Calculated properties

Calculations on holes in La3Ga5SiO14 (space group P3) with r2SCAN with spin–orbit coupling (remark: The holes are so heavy that they may hop rather than move in bands, which the calculation assumes) yield a thermopower at 900 K for a doping level of 1e+18 cm⁻³ of 852 μV/K, a thermopower at 900 K for a doping level of 1e+19 cm⁻³ of 654 μV/K, a thermopower at 900 K for a doping level of 1e+20 cm⁻³ of 455 μV/K and a thermopower at 900 K for a doping level of 1e+21 cm⁻³ of 257 μV/K. With r2SCAN with spin–orbit coupling, we obtain for n-type carriers in Na3InP2O8 (space group C2/m, monoclinic) a thermopower at 900 K for a doping level of 1e+18 cm⁻³ of -557 μV/K, a thermopower at 900 K for a doping level of 1e+19 cm⁻³ of -360 μV/K and a thermopower at 900 K for a doping level of 1e+20 cm⁻³ of -175 μV/K. Calculations on n-type carriers in cubic pyrochlore yttrium pyrogermanate with r2SCAN with spin–orbit coupling yield a thermopower at 900 K for a doping level of 1e+18 cm⁻³ of -500 μV/K, a thermopower at 900 K for a doping level of 1e+19 cm⁻³ of -304 μV/K and a thermopower at 900 K for a doping level of 1e+20 cm⁻³ of -130 μV/K. Calculations on n-type carriers in silver bismuth indium sulfide (AgBiIn4S8) (space group R3m, rhombohedral) with r2SCAN with spin–orbit coupling (remark: The undoped crystal's own electrons and holes change the coefficient by 10 μV/K or more up to 10¹⁹ per cm³ at 600 K and up to 10¹⁹ at 900 K, and the second set's often at heavier doping and lower temperature too. Those values hang on the gap, and on giving electrons and holes the same relaxation time. r2SCAN usually makes a gap too narrow. HSE06 gives these bands a gap of 0.66 eV) yield a thermopower at 900 K for a doping level of 1e+18 cm⁻³ of -148 μV/K, a thermopower at 900 K for a doping level of 1e+19 cm⁻³ of -162 μV/K and a thermopower at 900 K for a doping level of 1e+20 cm⁻³ of -90 μV/K. With r2SCAN with spin–orbit coupling, we obtain for n-type carriers in BaNb2O11As2 (space group R-3m, rhombohedral) a thermopower at 900 K for a doping level of 1e+18 cm⁻³ of -716 μV/K, a thermopower at 900 K for a doping level of 1e+19 cm⁻³ of -518 μV/K, a thermopower at 900 K for a doping level of 1e+20 cm⁻³ of -328 μV/K and a thermopower at 900 K for a doping level of 1e+21 cm⁻³ of -184 μV/K. With r2SCAN with spin–orbit coupling, we obtain for n-type carriers in YScAs2O8 (space group I-4m2, tetragonal) a thermopower at 900 K for a doping level of 1e+18 cm⁻³ of -658 μV/K, a thermopower at 900 K for a doping level of 1e+19 cm⁻³ of -461 μV/K, a thermopower at 900 K for a doping level of 1e+20 cm⁻³ of -274 μV/K and a thermopower at 900 K for a doping level of 1e+21 cm⁻³ of -123 μV/K. With HSE06 with spin–orbit coupling, we obtain for n-type carriers in indium(III) selenide (space group Imm2, orthorhombic) a thermopower at 900 K for a doping level of 1e+18 cm⁻³ of -396 μV/K, a thermopower at 900 K for a doping level of 1e+19 cm⁻³ of -208 μV/K and a thermopower at 900 K for a doping level of 1e+20 cm⁻³ of -75 μV/K. With r2SCAN with spin–orbit coupling, we obtain for electrons in ScSeS (space group C2/m) (remark: The undoped crystal's own electrons and holes change the coefficient by 10 μV/K or more up to 10¹⁹ per cm³ at 600 K and up to 10²⁰ at 900 K, and the second set's often at heavier doping and lower temperature too. Those values hang on the gap, and on giving electrons and holes the same relaxation time. r2SCAN usually makes a gap too narrow. HSE06 gives these bands a gap of 0.89 eV) a thermopower at 900 K for a doping level of 1e+18 cm⁻³ of -9 μV/K, a thermopower at 900 K for a doping level of 1e+19 cm⁻³ of -82 μV/K, a thermopower at 900 K for a doping level of 1e+20 cm⁻³ of -224 μV/K and a thermopower at 900 K for a doping level of 1e+21 cm⁻³ of -91 μV/K. Calculations on electrons in MgHfF6 (space group R-3) with r2SCAN with spin–orbit coupling (remark: The electrons are so heavy that they may hop rather than move in bands, which the calculation assumes) yield a thermopower at 900 K for a doping level of 1e+18 cm⁻³ of -951 μV/K, a thermopower at 900 K for a doping level of 1e+19 cm⁻³ of -754 μV/K, a thermopower at 900 K for a doping level of 1e+20 cm⁻³ of -556 μV/K and a thermopower at 900 K for a doping level of 1e+21 cm⁻³ of -358 μV/K. Calculations on n-type carriers in pyrite-type SiN2 with r2SCAN with spin–orbit coupling yield a thermopower at 900 K for a doping level of 1e+18 cm⁻³ of -788 μV/K, a thermopower at 900 K for a doping level of 1e+19 cm⁻³ of -590 μV/K, a thermopower at 900 K for a doping level of 1e+20 cm⁻³ of -393 μV/K and a thermopower at 900 K for a doping level of 1e+21 cm⁻³ of -205 μV/K. Calculations on holes in KLiO (space group Cmce) with r2SCAN with spin–orbit coupling yield a thermopower at 900 K for a doping level of 1e+18 cm⁻³ of 886 μV/K, a thermopower at 900 K for a doping level of 1e+19 cm⁻³ of 687 μV/K, a thermopower at 900 K for a doping level of 1e+20 cm⁻³ of 489 μV/K and a thermopower at 900 K for a doping level of 1e+21 cm⁻³ of 289 μV/K. With r2SCAN with spin–orbit coupling, we obtain for holes in silver copper indium telluride (AgCuIn2Te4) (space group I-4, tetragonal) (remark: The undoped crystal's own electrons and holes change the coefficient by 10 μV/K or more up to 10¹⁸ per cm³ at 600 K and up to 10¹⁹ at 900 K, and the second set's often at heavier doping and lower temperature too. Those values, of which some even have their sign reversed, hang on the gap, and on giving electrons and holes the same relaxation time. r2SCAN usually makes a gap too narrow. HSE06 gives these bands a gap of 0.75 eV) a thermopower at 900 K for a doping level of 1e+18 cm⁻³ of -91 μV/K, a thermopower at 900 K for a doping level of 1e+19 cm⁻³ of 252 μV/K, a thermopower at 900 K for a doping level of 1e+20 cm⁻³ of 228 μV/K and a thermopower at 900 K for a doping level of 1e+21 cm⁻³ of 96 μV/K.